We ran DFT-r2SCAN on a-SiNaOx (Si:Na = 75:25) (remark: a learned potential made the glass) and found that its static relative permittivity is 5.34. When amorphous As25Ga15S60 is calculated with a learned potential, the mass per unit volume is 3.127 g/cm^3, the atom density is 38.88 atoms/nm³ and the mean coordination number is 2.627. When a-Ga–Ge–Se–S (20 at.% Ga, 18 at.% Ge, 12 at.% Se and 50 at.% S) is calculated with r²SCAN with HSE06's shift (remark: a learned potential made the glass; this method failed a lab check: Tauc gap, between like materials), the calculated optical band gap Eg from the Tauc plot is 2.30 eV. When a-Si-Sr-Ba-O-N (cation ratio Si:Sr:Ba = 56:28:16, N/(N+O) = 0.48) is calculated with DFT-r2SCAN (remark: a learned potential made the glass), the static relative permittivity is 11.3. When a-SiAlMgOx (Si:Al:Mg = 49:34:17) is calculated with r²SCAN+rVV10 (remark: a learned potential made the glass), the density (d) is 2.671 g/cm^3, the Young's modulus is 97.4 GPa, the average coordination number of the cations is 4.26, the mean bond length is 1.760 Å and the formation energy per atom is -3.05 eV atom⁻¹. We ran r²SCAN with HSE06's shift on a-BSiNaOx (B:Si:Na = 43:32:25) (remark: a learned potential made the glass) and found that its calculated optical band gap Eg from the Tauc plot is 6.92 eV and its refractive index at a wavelength of 633 nm is 1.474. When amorphous Ge35Te50S15 is calculated with r²SCAN+rVV10 (remark: a learned potential made the glass), the density (d) is 4.899 g/cm^3, the Young's modulus is 22.4 GPa, the mean coordination number is 2.73, the mean bond length is 2.565 Å and the formation energy per atom is -0.0155 eV atom⁻¹. We ran r²SCAN with HSE06's shift on a-As–Te–Se (28 at.% As, 42 at.% Te and 30 at.% Se) (remark: a learned potential made the glass) and found that its refractive index at a wavelength of 1550 nm is 3.925. We ran r²SCAN with HSE06's shift on amorphous P15Te50S35 (remark: a learned potential made the glass) and found that its refractive index at a wavelength of 1550 nm is 3.865. We ran r²SCAN+rVV10 on a-SiBOx (Si:B = 55:45) (remark: a learned potential made the glass) and found that its density (d) is 2.093 g/cm^3, its Young's modulus is 42.3 GPa, its average coordination number of the cations is 3.55, its mean bond length is 1.523 Å and its formation energy per atom is -2.78 eV atom⁻¹. We ran r²SCAN+rVV10 on a-B0.5N0.5:H (30 at.% H, 2.895 g/cc) (remark: a learned potential made the glass) and found that its Young's modulus is 465 GPa, its mean coordination number is 3.81, its mean bond length is 1.525 Å, its formation energy per atom is -0.537 eV atom⁻¹ and its scalar pressure is 33 GPa. We ran r²SCAN with HSE06's shift on a-Sb–P–Te–S (60 at.% Sb, 10 at.% P, 9 at.% Te and 21 at.% S) (remark: a learned potential made the glass) and found that its refractive index at a wavelength of 1550 nm is 5.149. We ran DFT-r2SCAN on a-Si-La-Ca-O-N (cation ratio Si:La:Ca = 52:38:10, N/(N+O) = 0.2) (remark: a learned potential made the glass) and found that its static relative permittivity is 15.2. When amorphous Bi50Zr41Hf9 oxide is calculated with r²SCAN with HSE06's shift (remark: a learned potential made the glass), the calculated optical band gap Eg from the Tauc plot is 3.54 eV and the refractive index at a wavelength of 633 nm is 2.318. When amorphous Ta–W alloy (52 at.% Ta and 48 at.% W) is calculated with DFT-r2SCAN (remark: a learned potential made the glass), the density (d) is 17.22 g/cm^3, the mean coordination number is 12.8, the mean bond length is 2.947 Å and the formation energy per atom is 0.249 eV atom⁻¹. We ran r²SCAN with HSE06's shift on a-Si-La-B-O-N (cation ratio Si:La:B = 50:30:20, N/(N+O) = 0.11) (remark: a learned potential made the glass) and found that its refractive index at a wavelength of 633 nm is 1.751. When a-AlScTaOx (Al:Sc:Ta = 47:29:24) is calculated with DFT-r2SCAN (remark: a learned potential made the glass), the calculated electronic band gap taking tail states into account is 3.94 eV. When amorphous B53Y23Si19Al5 oxynitride with 43% N is calculated with r²SCAN+rVV10 (remark: a learned potential made the glass), the density (d) is 3.211 g/cm^3, the Young's modulus is 97.8 GPa, the average coordination number of the cations is 4.07, the mean bond length is 1.848 Å and the formation energy per atom is -2.19 eV atom⁻¹. When amorphous Si48.5Al40.5Y11 oxide is calculated with DFT-HSE06 (remark: a learned potential made the glass), the calculated electronic band gap taking tail states into account is 5.67 eV. We ran r²SCAN+rVV10 on a-Si-Zr-O-N (cation ratio Si:Zr = 95:5, N/(N+O) = 0.65) (remark: a learned potential made the glass) and found that its density (d) is 3.043 g/cm^3, its Young's modulus is 193 GPa, its average coordination number of the cations is 4.11, its mean bond length is 1.743 Å and its formation energy per atom is -1.67 eV atom⁻¹. We ran DFT-HSE06 on a-AlSiYTiOx (Al:Si:Y:Ti = 40.5:27.5:26:6) (remark: a learned potential made the glass) and found that its calculated electronic band gap taking tail states into account is 4.81 eV. We ran r²SCAN with HSE06's shift on amorphous Ge20Si12S38Te30 (remark: a learned potential made the glass) and found that its refractive index at a wavelength of 1550 nm is 2.860. When a-AlMgOx (Al:Mg = 55:45) is calculated with a learned potential, the mass per unit volume is 2.896 g/cm^3, the atom density is 85.94 atoms/nm³ and the average coordination number of the cations is 4.501. When amorphous zinc indium gallium oxide (Zn0.66In0.2Ga0.14O1.17) is calculated with DFT-r2SCAN (remark: a learned potential made the glass), the static relative permittivity is 13.0. When a-SiTeS (atomic ratio Si:Te:S = 30:50:20) is calculated with r²SCAN+rVV10 (remark: a learned potential made the glass), the density (d) is 3.851 g/cm^3, the Young's modulus is 13.5 GPa, the mean coordination number is 2.62, the mean bond length is 2.436 Å and the formation energy per atom is -0.165 eV atom⁻¹. When a-Ga–Ge–S (15 at.% Ga, 16 at.% Ge and 69 at.% S) is calculated with r²SCAN+D3 (remark: a learned potential made the glass), the formation energy per atom is -0.353 eV atom⁻¹. When amorphous Co36Fe36B20Ga8 is calculated with DFT-r2SCAN (remark: a learned potential made the glass), the density (d) is 7.825 g/cm^3, the mean coordination number is 12.1, the mean bond length is 2.455 Å and the formation energy per atom is -0.0163 eV atom⁻¹. When amorphous C45Si26B20N9 at 2.850 g/cm³ is calculated with r²SCAN with HSE06's shift (remark: a learned potential made the glass; this method failed a lab check: refractive index), the refractive index at a wavelength of 633 nm is 2.968. When amorphous Si59B27Mg14 oxynitride with 6% N is calculated with r²SCAN+rVV10 (remark: a learned potential made the glass), the mean bond length is 1.647 Å and the formation energy per atom is -2.71 eV atom⁻¹. We ran r²SCAN+rVV10 on a-ZnWSnOx (Zn:W:Sn = 72:15:13) (remark: a learned potential made the glass) and found that its density (d) is 6.305 g/cm^3, its Young's modulus is 94.2 GPa, its average coordination number of the cations is 4.81, its mean bond length is 1.989 Å and its formation energy per atom is -1.78 eV atom⁻¹. We ran DFT-r2SCAN on a-Si-Zr-B-O-N (cation ratio Si:Zr:B = 69:24:7, N/(N+O) = 0.5) (remark: a learned potential made the glass) and found that its static relative permittivity is 9.93. We ran r²SCAN with HSE06's shift on a-LaHfOx (La:Hf = 90:10) (remark: a learned potential made the glass) and found that its calculated optical band gap Eg from the Tauc plot is 4.96 eV and its refractive index at a wavelength of 633 nm is 2.091.